DFT results

1. Ba2LaAcO4Cl2 (Amm2): DFT (PBEsol) atomic volume 22.8 Å3/atom